Computed values

| Formula | Symmetry | Method | Remark | Magnetic moment per atom [Bohr magnetons per atom] |
|---|---|---|---|---|
| rubidium auride | P-1 | r2SCAN | - | 0.00 |
| Ba2NiTiO5 | Pmmm | r2SCAN+rVV10 | the magnetic order is undecided | 0.00 |
| BAsO3 | R3c | r2SCAN | - | 0.00 |
| KSbP2S6 | P21 | r2SCAN+rVV10 | - | 0.00 |
| orthorhombic tin(II) fluoride | - | r2SCAN | - | 0.00 |
| KInBr2 | Cmcm | optB86b-vdW | - | 0.00 |
| sodium metathioantimonite | P2/c | r2SCAN | - | 0.00 |
| Hg3Nb3O9Se | I-42d | r2SCAN | - | 0.00 |
| HfRhGa | P-62m | r2SCAN | - | 0.00 |
| MgMoTe2Cl2 | P3m1 | rev-vdW-DF2 | - | 0.00 |
| MgSnS2 | I4_1/amd | r2SCAN+rVV10 | - | 0.00 |
| cesium strontium iodide | R-3c | r2SCAN+rVV10 | - | 0.00 |